{"formula": "manganese(II) oxide (MnO)", "sg": "P63/mmc", "measured": "MnO (rock salt, Fm-3m): bulk modulus 149.22 GPa (280 K, isothermal, pulse ultrasonics)", "xc": "r2SCAN+U", "bulk elastic modulus [GPa]": 131}